Compound & Space group & Case & Method & Remark & Result \\
\hline
Sr₂SH₂ & I4/mmm & - & r2SCAN & - & softest optical mode frequency at q = 0 (negative if unstable) 96.07 1/cm \\
AgLi₃Ba₄As₄ & Imm2 & - & PBEsol & - & mh* (harmonic average over directions) 0.244 mₑ; G_Hill 29.95 GPa; E_VRH 72.62 GPa; ν_VRH 0.212; isotropic aggregate VP 3.998 km s⁻¹ \\
scandium(III) sulfide (Sc₂S₃) & C2/m & - & GAM & without LO-TO splitting & ω_max(Γ) 353 1/cm \\
ZrHfBa₂O₆ & P4/mmm & -0.8% (001) biaxial strain & PET-OMat-S (machine-learned potential) & - & elastic strain energy 2.055 meV atom⁻¹; mean in-plane stress (negative in compression) -2.787 GPa \\
Pd7Hg & Fm-3m & - & r²SCAN+SOC & - & average volume per atom 15 Å^3/atom \\
Mg₂Ba₂P₂O & I4/mmm & - & DD-r²SCANH & - & theoretical energy gap 1.3 eV \\
AlCo2Ni & P4/mmm & - & LDA & - & net magnetization 0.7 μB/atom \\
FePdPt2 & P4/mmm & -1.5% uniaxial strain along [110] & LAK & - & density of states N(E) averaged over approximately EF ± 0.2 eV 0.564 states/eV per atom; largest atomic spin magnetic moment 3.567 μB \\